First-principles data

Compound; Case; Theory; Remark; Magnetic moment of the Co solute [μB]
Co substituting for Ru at the Σ7 (321)[-111] symmetric tilt grain boundary in CsCl-type RuAl; 3.0 solute atoms per nm²; r2SCAN; the functionals differ on the solute's moment; 1.25